DFT results

[DFT-PBEsol] Ti2VB6 in P6/mmm: lowest optical phonon at the zone centre (negative if imaginary) = 314.2 cm⁻¹, resistivity from phonons at 300 K (in the basal plane) = 6.384 μΩ cm, resistivity from phonons at 300 K (along c) = 6.162 μΩ cm, electron-phonon coupling constant λ = 0.219, electrons' mean free path at 300 K = 16.77 nm
[vdW-DF2] Al2B3N5 in R3m, at 10 GPa: calculated smallest direct gap = 4.388 eV
[DFT-PBEsol] Mn3PtP in P-4m2: density = 8.391 g/cm³, mean distance to the nearest neighbour = 2.299 Å, lattice constant a = 3.988 Å, lattice constant c = 4.864 Å, mean distance from the P site to its 6 nearest neighbours = 2.263 Å
[DFT-HSE06] L12-ordered Fe3Pt, -2.4% biaxial strain in the (110) plane: calculated band gap = 0.00 eV
[DFT-HSE06] KRb2ScCl6 in R-3: highest zone-centre vibration of the computed cell = 286.4 cm⁻¹, energy of mixing from K3ScCl6 and Rb3ScCl6 in the R-3 structure = -8.336 meV/atom
[MACE-MPA-0 (machine-learned potential)] NbVB2 in Amm2: volume = 10.4 Å³/atom
[DFT (LDA)] ScLaSi2 in Amm2: density of states within about 0.2 eV of the Fermi level = 0.779 states/eV per atom, mean Fermi velocity = 2.605 10⁵ m/s
[DFT-HSE06] ordered CaSi1.5Ge0.5O5 in P-1: calculated band gap = 6.24 eV
[HSE06+D3(BJ)] ordered ZrS0.5SeTe0.5 in Cm: bulk modulus = 39 GPa
[DFT-PBEsol] ordered Ga0.5Al0.5Sb in Pmm2 (remark: doubtful: two programs disagree under PBEsol): static dielectric constant = 16.1
[BEEF-vdW] HfIr2B2 in I4/mmm, on the lattice of HfCo2B2: density of states within about 0.2 eV of the Fermi level = 0.387 states/eV per atom
[HLE16] Ag3AuSe2 in R32: mean electron effective mass = 0.39 m_e
[DFT-PBEsol] ZnZrF6 in R-3, -0.8% uniaxial strain along [0001] (remark: without LO-TO splitting): highest zone-center phonon frequency = 654 cm-1
[DFT (LDA)] Ga4P2AsSb in P3m1: volume = 22.5 Å³/atom
[DFT-PBEsol] Cs2TlVSe4 in I-42m, at 2 GPa: static dielectric constant = 12.2
[DFT-r2SCAN] WVN in P2/m: density = 12.35 g/cm³, mean distance to the nearest neighbour = 2.066 Å, lattice constant a = 4.793 Å, lattice constant b = 2.838 Å, lattice constant c = 5.061 Å, β of the conventional cell = 103.6 °